First-principles data

Compound, System, Functional, Remark, Isotropic ¹⁷⁷Hf hyperfine coupling a [MHz], Axial ¹⁷⁷Hf hyperfine coupling b (A∥ = a + 2b) [MHz]
m-hafnium oxide, "W at the Hf position paired with interstitial H (W_Hf–H_i), charge 0, spin 1/2, about C1 symmetry, nucleus: Hf with 7 O at 2.04 to 2.26 Å, 3.34 Å from the atom with the most spin", DD-PBE0 on HSE06 geometries, hardly checked against measurements for such a metal; the isotropic part lacks core polarization, 9.44, -0.29